Calculated properties

Q: What does ωB97M-V//r2SCAN+rVV10 give for the ligand transfer O* + Htfac → O-H* + tfac* (tfac = trifluoroacetylacetonate), which hands tfac to a top Ga atom (originally bonded to 3 O) on bare beta-Ga2O3(010) (1.37 nm² cell) (remark: not checked against measurements; the surface is metastable, as it has a lower form)?
A: The initial-state adsorption energy E_ads (negative values indicate binding) is -1.77 eV, the reaction energy from the separated reactants to the product is -3.24 eV and the reaction energy for the most stable surface form found, from separated reactants to product is -3.76 eV.

Q: What does rev-vdW-DF2//r2SCAN+rVV10 give for the etch step (*O)SiCl3 + HCl(g) → *OH + SiCl4(g) (HCl breaking the last Si-O back bond; once the site has reacted with 2 HCl) on α-cristobalite SiO2(101) slab terminated by 4.9 single Si–OH groups per nm² of surface (1.63 nm² cell) (remark: not checked against measurements)?
A: The binding energy of the reactant to the surface (negative if bound) is -0.48 eV, the E_rxn (non-interacting products minus non-interacting reactants) is 0.40 eV, the adsorbed product complex energy with respect to the isolated reactants is 0.06 eV and the desorption energy of the gas-phase product is 0.35 eV.

Q: What does RPBE//r2SCAN+rVV10 give for the reaction Si-H* + Al(acac)3 → Si-Al(acac)2* + Hacac (ligand exchange on a hydrogen-ended surface) on Si(100)-(2×1), with one H on each dimer atom (1.18 nm² cell) (remark: not checked against measurements)?
A: The initial-state adsorption energy ΔE_ads (negative if energetically favourable) is 0.63 eV, the E_rxn (non-interacting reactants to non-interacting products) is 1.82 eV and the reaction energy ΔE from non-interacting reactants to adsorbed products, desorption not included is 3.18 eV.

Task: estimate the rev-vdW-DF2//r2SCAN+rVV10 result for the etch step *ZnF + HF(g) → *ZnF-F + H (on 1 O), where F is shared with Zn and Zn (HF splitting its H-F bond) on wurtzite ZnO(0001) fluorinated with 5.6 bridging F nm⁻² (at a site with one Zn that starts bonded to O at 1.93, O at 1.93, O at 1.94 and F at 2.07 Å, 1.08 nm² cell) (remark: not checked against measurements; the polar slab has an unscreened field).
Answer: binding energy of the reactant to the surface (negative if bound) -0.90 eV and reaction energy from separated reactants to product -0.14 eV

Q: What does r2SCAN+rVV10 give for the reaction PH2C(CH3)3(g) → PHC(CH3)3* + H* (dissociative adsorption; PHC(CH3)3 goes to the Ga atom and H to the As atom) at two bonded surface atoms (bare Ga and bare As) on bare GaAs(110) surface (1.35 nm² cell) (remark: not checked against measurements)?
A: The binding energy before reaction (negative if bound) is -1.22 eV and the reaction energy relative to the separated reactants is -0.62 eV.

Q: What does RPBE//r2SCAN+rVV10 give for the reaction GeH4(g) → GeH3* + H* (dissociative adsorption) at two neighbouring top atoms (bare C and bare C) on 4H-SiC(000-1) with H on all other sites (0.98 nm² cell) (remark: not checked against measurements)?
A: The binding energy before reaction (negative if bound) is 0.14 eV and the reaction energy relative to the separated reactants is -3.43 eV.

Q: What does r2SCAN+rVV10 give for the etch step H2O2(g) → H2O (near the surface, with no covalent bond to it) + O (on a further Ge and its neighbour Si), with the surface's Ge-Si parted (the first reaction of H2O2 near the Si-Si back bond of (*GeH)(*Si)2SiH) on (100) surface of Si0.5Ge0.5 in the 2×1 reconstruction with one H at each end of every dimer (near the site: one Si that starts bonded to Si at 2.35, Ge at 2.38, Ge at 2.40 and Ge at 2.41 Å, 1.22 nm² cell) (remark: not checked against measurements; one random arrangement of the alloy)?
A: The binding energy of the reactant to the surface (negative if bound) is -0.31 eV and the reaction energy from separated reactants to product is -2.14 eV.

Q: What does r2SCAN+rVV10 give for the reaction AlCl3 → AlCl2* + Cl* (dissociative adsorption) on unpassivated Al(111) surface (1.10 nm² cell) (remark: not checked against measurements)?
A: The binding energy before reaction (negative if bound) is -1.21 eV, the reaction energy relative to the separated reactants is -0.80 eV and the reaction energy ΔE, separated reactants → product, at the most favorable site found is -0.86 eV.

Q: What does r2SCAN+rVV10 give for the ligand transfer O* + COCl2 → O-COCl* + Cl*, which hands Cl to a top Hf atom (originally bonded to 6 O) on bare monoclinic HfO2(-111) (1.31 nm² cell) (remark: not checked against measurements)?
A: The initial-state adsorption energy E_ads (negative values indicate binding) is -0.93 eV, the reaction energy from the separated reactants to the product is -2.98 eV and the ΔE_rxn (separated reactants → product, most favourable site found) is -3.17 eV.

Q: What does rev-vdW-DF2//r2SCAN+rVV10 give for the etch step CF3I(g) → CF3 (on 1 O and 1 Ti) + I (on 1 Ti), with the surface's Ti-O parted (CF3I breaking its C-I bond) on bare anatase TiO2(001) (1.28 nm² cell) (remark: not checked against measurements; the surface is metastable, as it has a lower form)?
A: The initial-state adsorption energy E_ads (negative values indicate binding) is -0.76 eV and the reaction energy from the separated reactants to the product is -2.22 eV.

Task: estimate the rev-vdW-DF2//r2SCAN+rVV10 result for the reaction B(CH3)3(g) → B(CH3)2* + CH3* (dissociative adsorption; the two halves go to the two atoms of one dimer) at whichever two nearby dimer atoms give the lowest path (bare Ge and bare Ge) on clean Ge(001)-2×1 (2.56 nm² cell) (remark: not checked against measurements).
Answer: binding energy before reaction (negative if bound) -0.44 eV and reaction energy relative to the separated reactants -0.85 eV

Task: estimate the rev-vdW-DF2//r2SCAN+rVV10 result for the reaction N-H* + BEt3 → N-BEt2* + C2H6 (first ligand exchange) on β-Si3N4(0001) terminated with 6.0 NH2 and 6.0 NH groups per nm² (1.50 nm² cell) (remark: not checked against measurements).
Answer: initial-state adsorption energy ΔE_ads (negative if energetically favourable) -0.89 eV, E_rxn (non-interacting reactants to non-interacting products) -1.47 eV, reaction energy ΔE from non-interacting reactants to adsorbed products, desorption not included -1.66 eV and gaseous product desorption energy 0.20 eV

Q: What does HSE06-D3(BJ)//r2SCAN+rVV10 give for the reaction H2O(g) + CH3* → OH* + CH4(g) (exchange with a surface group; the molecule's H atom bonds to the surface group's C atom, and the rest of the molecule stays on the surface) at a surface Ga atom on H-terminated GaN(0001) apart from the reaction site (H on three top atoms in four, a neighbouring Ga bears H, 1.05 nm² cell) (remark: not checked against measurements)?
A: The binding energy before reaction (negative if bound) is -1.33 eV, the reaction energy with both reactants and products at infinite separation is -0.48 eV, the product-complex energy relative to the separated reactants (products adsorbed, not yet desorbed) is -0.87 eV and the product desorption energy is 0.39 eV.

Task: estimate the r2SCAN+rVV10 result for the reaction H2O(g) → OH* + H* (dissociative adsorption; OH goes to the In atom and H to the As atom) at two bonded surface atoms (bare In and bare As) on bare InAs(110) surface (1.57 nm² cell) (remark: not checked against measurements).
Answer: binding energy before reaction (negative if bound) -0.88 eV and reaction energy relative to the separated reactants 0.19 eV

Q: What does HSE06-D3(BJ)//r2SCAN+rVV10 with a ωB97M-V cluster correction give for the reaction SiCl4(g) → SiCl3* + Cl* (dissociative adsorption; SiCl3 goes to the Ge atom and Cl to the Sn atom) at neighbouring atoms of two dimers in one row (bare Ge and bare Sn) on Ge(001)-(2×1):H surface, apart from the reacting sites (2.56 nm² cell) (remark: not checked against measurements)?
A: The binding energy before reaction (negative if bound) is -0.61 eV and the reaction energy relative to the separated reactants is -2.01 eV.

Task: estimate the RPBE//r2SCAN+rVV10 result for the reaction O-H* + Ti(NMe2)4 → O-Ti(NMe2)3* + HNMe2 (first ligand exchange) on hydroxylated hexagonal La2O3(0001), with 10.0 OH per nm² (1.20 nm² cell) (remark: not checked against measurements).
Answer: binding energy before reaction (negative if bound) 1.08 eV, reaction energy with both reactants and products at infinite separation 0.00 eV, overall reaction energy at the best site found, separated reactants to separated products -0.31 eV, product-complex energy relative to the separated reactants (products adsorbed, not yet desorbed) 0.98 eV and product desorption energy -0.98 eV